{"compound": "the gas-phase reaction [BHMe2]2 → 2 BHMe2", "method": "a collision-limit estimate on CCSD(T)//PBE0-D3(BJ)", "remark": "not checked against measurements", "log10 of an upper bound on the high-pressure rate constant in s⁻¹ (200 °C)": 9.1, "log10 of an upper bound on the high-pressure rate constant in s⁻¹ (300 °C)": 11.0, "log10 of an upper bound on the high-pressure rate constant in s⁻¹ (400 °C)": 12.3}
{"compound": "gas-phase reaction NiF → Ni + F", "method": "a collision-limit estimate on PBE0-D3(BJ)", "remark": "not checked against measurements; a ground state's spin is unsure", "log10 of an upper bound on the high-pressure rate constant in s⁻¹ (200 °C)": -29.5, "log10 of an upper bound on the high-pressure rate constant in s⁻¹ (300 °C)": -21.7, "log10 of an upper bound on the high-pressure rate constant in s⁻¹ (400 °C)": -16.2}